Task: estimate the DFT-r2SCAN result for a (100) film of Ir2Ti2Y (about 8 Å thick, orientation given in the ordered crystal's axes, with cobalt in place of the outermost iridium).
Answer: density of states N(E) averaged over approximately EF ± 0.2 eV 1.162 states/eV per atom

Q: What does SevenNet-0 (machine-learned potential) give for VAgK2Cl6 in P-3m1?
A: The lowest zone-center optical phonon frequency (negative if imaginary) is -27.12 cm^-1.